Simulation summary

Within RPBE, a single cobalt adatom on the (111) surface of platinum with quarter-monolayer sulfur coverage (remark: not checked against measurements; the added element's arrangement is assumed) is found to have an Ed (hopping, easiest direction) of 0.429 eV.
one Al atom adsorbed on the Mo(110) slab with an applied equibiaxial tensile strain of 1.5% was studied in RPBE (remark: not checked against measurements), where its Ed (hopping, easiest direction) equals 0.444 eV.